We ran DFT-PBEsol on Fe_Mn in Mn₂Cr₃GaS₈ (manganese chromium gallium sulfide) (R-3m) (1 of 4 replaced) (remark: doubtful: the moment doesn't fit the electron count, so bands are partly filled on this k-mesh) and found that its net spin magnetic moment per cell is 0.843 Bohr magnetons and its largest atomic spin magnetic moment is 3.851 Bohr magnetons. We ran DFT-PBEsol on Sb_Si (site 1 of 2) in Ti₂Si₃ (titanium silicide) (Fmmm) (1 of 18 replaced) and found that its density of states within about 0.4 eV of the Fermi energy is 0.387 states/eV per atom. When the Y-Pt-Ag compound Y₂PtAg (P4/mmm) is calculated with r2SCAN+SOC, the average Fermi velocity is 6.139 10⁵ m/s. We ran DFT (r2SCAN) on the (100) surface of Fe-Rh-Ni compound FeRhNi₂ (I4/mmm) (7.1 Å slab) and found that its WF is 4.60 eV. When the (0001) surface of Bi₃Se₃O (P6₃/m) (6.0 Å slab) is calculated with DFT (r2SCAN), the computed band gap is 0.00 eV. We ran r2SCAN+D3(BJ)-ATM on Fr2MoOCl5 (I4mm) (remark: doubtful: it includes the strain energy of another functional's geometry) and found that its ΔHf is -1.89 eV atom⁻¹. We ran DFT-PBEsol on NiSnSb₂ (nickel tin antimonide) (P3m1) and found that its ΔHf is 0.12 eV atom⁻¹. We ran DFT-PBEsol on the (010) surface of Ta-Pd compound TaPd₂ (Immm) (3.8 Å slab) and found that its WF is 5.16 eV.